Computed values

monoclinic ordered W0.25Mo0.75SSe (Cm, no. 8), vanadium atom occupying a molybdenum lattice site (site 3 of 3), with 8.33% vanadium
functional: PBE+D3(BJ)
theoretical widest gap near the Fermi level: 0.695 eV
theoretical gap between filled and empty levels: 0.000 eV

hexagonal ordered Hf0.5Zr0.5N (P-6m2, no. 187)
functional: DFT (PBE)
density of states within about 0.2 eV of the Fermi level: 0.250 states/eV per atom
mean Fermi velocity: 6.470 10⁵ m/s

monoclinic ordered SnS0.5Se1.5 (P21/m, no. 11), free-standing 2D crystal, 1 layer thick
functional: LAK
remark: doubtful: it includes the strain energy of another functional's geometry
energy of formation: -0.34 eV per atom

monoclinic GeSi2N4 (P21/m, no. 11), (010)-oriented surface, t_film = 4.4 Å
functional: DFT-LDA
electron affinity: 5.66 eV

lonsdaleite (C)
functional: HSE06@PBE
theoretical smallest direct gap: 6.290 eV
measured: C (diamond, Fd-3m): smallest direct gap = 7.3 eV (298 K)

beta-FeB (Pnma, no. 62), (001)-oriented surface, t_film = 4.0 Å
functional: DFT-LDA
net moment: 1.01 μB per atom

cubic Hf4CN3 (Pm-3m, no. 221), neutral antisite carbon on the nitrogen sublattice, 32-site supercell, all Δμ = 0 relative to the elemental phases
functional: DFT (PBE)
defect formation energy: 1.32 eV

δ-MoN (P63mc), C substituting for N (site 2 of 2), 1 in 16
functional: DFT-LDA
density of states within about 0.4 eV of the Fermi level: 0.425 states/eV per atom

monoclinic ordered Sn0.25Si0.25Ge0.5 (Pm, no. 6), neutral tin-site vacancy (site 1 of 3), 24 atoms per supercell
functional: DFT (PBE)
density of states within about 0.4 eV of the Fermi level: 0.281 states/eV per atom

zinc-blende Si0.5Ge0.5 (F-43m, no. 216), (110)-oriented surface, H-capped slab of thickness 6.0 Å
functional: PBE0@PBE
ionization potential: 5.48 eV

Fe3NiB2 (Fmm2)
functional: DFT (PBE)
density of states within about 0.2 eV of the Fermi level: 0.701 states/eV per atom
spin polarisation near the Fermi level: -16.51 %
largest spin moment on one atom: 2.033 μB

stage-1 LiC6, (10-10)-oriented surface, t_film = 7.5 Å
functional: DFT (PBEsol)
mean distance to the nearest neighbour: 1.488 Å
distance between the film's outermost nuclei: 6.112 Å
shortest distance between two atoms: 1.293 Å

Al2AsSb (R3m), (11-20) surface, 8.5 Å film
functional: PBE+D3
theoretical band gap: 0.96 eV

orthorhombic PtGa4 (Ccce, no. 68), (110)-oriented surface, t_film = 7.6 Å
functional: DFT (PBEsol)
surface energy: 0.82 J/m²

1T-TiSe2 (P-3m1, no. 164)
functional: DFT-LDA
density of states within about 0.2 eV of the Fermi level: 0.322 states/eV per atom
mean Fermi velocity: 3.900 10⁵ m/s

B2GaAl2P5 (R3m)
functional: PET-MAD-S 1.6 (machine-learned potential)
energy of formation: -0.33 eV per atom